Computed values

| compound | system | method | Wiberg bond order (WBO) of the boron–oxygen bond to the leaving group | IAO charge on the central B atom [e] | IAO charge on the leaving O [e] |
|---|---|---|---|---|---|
| first intermediate in the aqueous cleavage of the B-O bond of B(OH)F-OSi(OH)3 (a cluster model of borosilicate glass) by HF2⁻ with NH4⁺ | 3 further explicit waters, etchant at 1 mol/L, its parts already together, associative path; at this point: adduct | ωB97M-V/SMD//B3LYP-D4 | 0.79 | 1.01 | -0.91 |